{"compound": "Li2SiN2", "space_group": "I-42d", "method": "r²SCAN", "ρ [g cm⁻³]": 2.57, "energy above the lowest-energy combination of other phases [meV per atom]": 47, "cohesive energy [eV atom⁻¹]": 4.55}
{"compound": "Y₂HgF₇", "space_group": "C2/m", "method": "PBE", "ρ [g cm⁻³]": 5.74, "energy above the lowest-energy combination of other phases [meV per atom]": 50, "cohesive energy [eV atom⁻¹]": 5.15}
{"compound": "Gd₅CuBi₃", "space_group": "P6₃/mcm", "method": "r2SCAN+rVV10", "ρ [g cm⁻³]": 10.03, "energy above the lowest-energy combination of other phases [meV per atom]": -7, "cohesive energy [eV atom⁻¹]": 4.53, "total DOS at the Fermi energy [per eV per atom]": 0.36}
{"compound": "KMnFeP₂", "space_group": "P4₂/mmc", "method": "r2SCAN+rVV10", "ρ [g cm⁻³]": 3.47, "energy above the lowest-energy combination of other phases [meV per atom]": 28, "cohesive energy [eV atom⁻¹]": 3.86, "total DOS at the Fermi energy [per eV per atom]": 0.27}
{"compound": "FeCrO₂(OH)₂", "space_group": "Cc", "method": "r2SCAN+U", "ρ [g cm⁻³]": 4.46, "energy above the lowest-energy combination of other phases [meV per atom]": 8}
{"compound": "Ca₂Ni₅Ga", "space_group": "P3̄m1", "method": "r2SCAN+rVV10", "ρ [g cm⁻³]": 5.44, "energy above the lowest-energy combination of other phases [meV per atom]": 61, "cohesive energy [eV atom⁻¹]": 4.18, "total DOS at the Fermi energy [per eV per atom]": 0.69}
{"compound": "CsHgGaF₆", "space_group": "Pmmm", "method": "r2SCAN+rVV10", "ρ [g cm⁻³]": 4.89, "energy above the lowest-energy combination of other phases [meV per atom]": 90, "cohesive energy [eV atom⁻¹]": 3.62}
{"compound": "Si₂CNF", "space_group": "Pca2₁", "method": "r2SCAN+rVV10", "ρ [g cm⁻³]": 2.95, "energy above the lowest-energy combination of other phases [meV per atom]": 64, "cohesive energy [eV atom⁻¹]": 6.00}